At the r2SCAN+rVV10 level, a freestanding ZrO₂ membrane with (111) faces and 5 cation layers, derived from the polar oIII polymorph (Pca2_1) (polar axis: c, adsorbed H₂O: 6 per face, cell area: 46 Å²) (remark: not checked against measurements; some molecules are loosely bound and turn easily; sensitive to the arrangement of H) shows a vacuum level (VL) offset of the +P face with respect to the −P face of -2.75 eV and an ionisation energy minus that of the adsorbate-free film (taken from the bulk valence band edge, mean of both sides) of -0.99 eV.
At the r2SCAN on r2SCAN+rVV10 geometries level, a free-standing (101) film of 8 cation layers cut from polar orthorhombic (Pca21) HfO2 (polar axis c, with 4 H2O taken up on each face and 1 × (H⁺ taken off on the positive face and H⁺ added on the negative face) per 36 Å² cell) (remark: not checked against measurements; some molecules are loosely bound and turn easily; sensitive to the arrangement of H) shows a vacuum level (VL) offset of the +P face with respect to the −P face of 1.60 eV.
At the LDA on r2SCAN+rVV10 geometries level, a freestanding Hf₀.₅Zr₀.₅O₂ membrane with (011) faces and 8 cation layers, derived from the polar oIII polymorph (Pca2_1) (c as the polar axis, Hf and Zr alternating plane by plane, each face of the 37 Å² slab cell carrying 3 × (NH instead of O)) (remark: not checked against measurements; it may have no barrier to the lower form; sensitive to the arrangement of H; only metastable) shows a vacuum level (VL) offset of the +P face with respect to the −P face of -0.69 eV.